DFT-PBE predicts that RuRhCo2 (P4/mmm, tetragonal) (remark: without LO-TO splitting) has a highest Γ-point phonon frequency of 250 1/cm.

PET-OMat-S (machine-learned potential) gives Co2InSb (P2_1, monoclinic) (remark: without LO-TO splitting) a highest Γ-point phonon frequency of 228 1/cm.